[LMBJ] GaAlN2 in R3m, no. 160, under biaxial strain of +1% in the (10-10) plane: calculated Eg = 3.52 eV
[rigid-ion Morse (force field)] MgO in P63mc, no. 186: lowest ω_opt(Γ) (< 0 if imaginary) = 39.02 1/cm
[HSE] MgLiCuSnS4 in I-4, no. 82, under biaxial strain of +2% in the (001) plane: (001) out-of-plane strain = -2.594 %
[r²SCAN] MoRh in P4/mmm: elastic constant C13 = 196.3 GPa, elastic constant C33 = 483.0 GPa, elastic constant C44 = 188.6 GPa, Voigt-Reuss-Hill Poisson ratio ν_VRH = 0.275, longitudinal wave speed cL in a polycrystal = 6.601 km/s, shear sound speed (polycrystalline) = 3.679 km/s